First-principles data

| Crystal | Space group | Theory | CIE 1976 lightness | a* | Colour coordinate b* | CIE 1976 a,b chroma |
|---|---|---|---|---|---|---|
| Y-Rh-Pd-Sn compound Y$_{3}$Rh$_{2}$PdSn$_{3}$ | P-62m | r²SCAN | 76 | 1 | 6 | 6 |
| YMgSc$_{4}$Se$_{8}$ (yttrium magnesium scandium selenide) | R3m | r2SCAN+rVV10 | 55 | 1 | -11 | 11 |
| Sc-Cu-Ag compound Sc$_{4}$CuAg | F-43m | r²SCAN | 81 | -5 | 10 | 11 |
| BaZn$_{2}$Ge$_{2}$ (barium zinc germanide) | I4/mmm | r²SCAN | 80 | 1 | 7 | 7 |